{"formula": "tetragonal BaIr2As2", "sg": "I4/mmm", "xc": "r²SCAN", "density of states N(E) averaged over approximately E_F ± 0.2 eV [states/eV per atom]": 0.518, "polarization-averaged intraband plasma energy [eV]": 4.154, "bare in-plane plasma frequency ω_p,ab [eV]": 4.092, "Drude plasma energy ħω_p along the c axis [eV]": 4.274, "direction-averaged ρλ [10⁻¹⁶ Ω m²]": 15.66, "ρλ figure of merit for basal-plane transport [10⁻¹⁶ Ω m²]": 16.26}
{"formula": "AgCuSn4", "sg": "P4/mmm", "xc": "r²SCAN", "atomic volume [Å^3/atom]": 23.9}
{"formula": "tetragonal CaZrCo2", "sg": "P4/mmm", "xc": "PBEsol+SOC", "largest local magnetic moment (spin contribution) [μB]": 0.471, "maximum absolute local orbital moment [μB]": 0.026}
{"formula": "Co3CuAl2", "sg": "P4mm", "case": "-3% biaxial strain in the (001) plane", "xc": "HSE06", "remark": "doubtful: the cell isn't fully relaxed", "density of states N(E) averaged over approximately E_F ± 0.2 eV [states/eV per atom]": 0.296, "spin polarisation near the Fermi level [%]": -17.01, "largest local magnetic moment (spin contribution) [μB]": 1.867, "E_strained − E_unstrained [meV atom⁻¹]": 21.02, "mean in-plane normal stress in the tension-positive convention [GPa]": -6.657}
{"formula": "cubic SrPd4Ag", "sg": "F-43m", "xc": "GAM", "density of states N(E) averaged over approximately E_F ± 0.4 eV [states/eV per atom]": 0.663}
{"formula": "trigonal BaSrZn2O2S2", "sg": "P3m1", "xc": "MACE-MPA-0 (machine-learned potential)", "elastic stiffness coefficient c44 [GPa]": 27.54, "Poisson's ratio (Voigt–Reuss–Hill average)": 0.301, "longitudinal sound velocity v_l (polycrystalline) [km/s]": 4.506, "polycrystalline shear wave velocity [km/s]": 2.406, "Debye characteristic temperature from elastic data [K]": 290.5}
{"formula": "PbYAgS2Se", "sg": "Cmcm", "xc": "r²SCAN", "hole effective mass m_h* harmonically averaged over directions [mₑ]": 2.111}
{"formula": "hexagonal Nb2CSi", "sg": "P63/mmc", "xc": "PBEsol", "atomic volume [Å^3/atom]": 13.6}
{"formula": "cubic Ti2MoAl", "sg": "Fm-3m", "xc": "r²SCAN", "atomic volume [Å^3/atom]": 15.9}
{"formula": "K2SnCl6", "sg": "P-3m1", "xc": "SOGGA", "elastic stiffness coefficient c11 [GPa]": 31.02, "elastic stiffness coefficient c12 [GPa]": 10.10, "elastic stiffness coefficient c13 [GPa]": 0.77, "elastic stiffness coefficient c33 [GPa]": 8.25, "elastic stiffness coefficient c44 [GPa]": -1.59, "max. Γ phonon freq. (computed cell) [1/cm]": 303.4}
{"formula": "C49 hafnium disilicide", "case": "P = 4 GPa", "xc": "r²SCAN", "remark": "without LO-TO splitting", "highest-frequency Γ mode without LO–TO splitting [1/cm]": 471}
{"formula": "chalcopyrite CdGeP2", "sg": "I-42d", "case": "-3% biaxial strain in the (110) plane", "xc": "HISS", "remark": "without LO-TO splitting", "highest-frequency Γ mode without LO–TO splitting [1/cm]": 434}
{"formula": "In5N4P", "sg": "R3m", "case": "-2.25% uniaxial strain along [0001], other dimensions held", "xc": "PET-OMat-S (machine-learned potential)", "E_strained − E_unstrained [meV atom⁻¹]": 5.642, "uniaxial tensile stress (negative in compression) [GPa]": -4.529}
{"formula": "full-Heusler ZrNi2Sn", "xc": "r²SCAN", "λ_ep": 0.757, "mean free path of electrons at 300 K [nm]": 2.819}
{"formula": "tetragonal Hf5Co", "sg": "P4/mmm", "xc": "PBEsol", "density of states N(E) averaged over approximately E_F ± 0.2 eV [states/eV per atom]": 1.042, "G_H [GPa]": 52.55, "polycrystalline Young's modulus (Hill) [GPa]": 138.2, "elastic stiffness coefficient c11 [GPa]": 218.1, "elastic stiffness coefficient c12 [GPa]": 72.69, "elastic stiffness coefficient c13 [GPa]": 96.32}
{"formula": "orthorhombic Li4CuNI2", "sg": "Immm", "xc": "PBEsol", "Debye characteristic temperature from elastic data [K]": 255.6}